compound, case, method, remark, oxygen-17 quadrupolar coupling C_Q [MHz]
"InGaZnO₄ (amorphous, low density, 5.53 g/cm³)", "O atom (bonded to 2 In and 1 Ga; 3.23 Å from the defect) at an O vacancy holding one H (charge +1; as H on metal; the missing O was bonded to 1 In, 1 Ga and 1 Zn; nearest metals Ga at 1.7 Å, Zn at 2.0 Å, In at 2.3 Å, Ga at 2.8 Å and Ga at 3.3 Å)", LAK on r2SCAN geometries, such values missed their lab check; a learned potential made the glass; includes a lasting rearrangement of the glass, 4.91